At the AM05 level, B6 Lu1 Mg1 Sc1 in P-6m2 (remark: doubtful: it includes the strain energy of another functional's geometry) shows a mixing energy relative to MgSc2B6 and MgLu2B6 in the P6/mmm structure of 3.602 meV atom⁻¹.